DFT results

low-density a-InGaZnO₄ (ρ = 5.24 g/cm³), Zn atom (bonded to 4 O at 1.89 to 2.01 Å), pristine structure from quench run 8 / r2SCAN with semicore states (remark: such values missed their lab check; a learned potential made the glass) / ⁶⁷Zn quadrupole coupling constant (C_Q) 22.4 MHz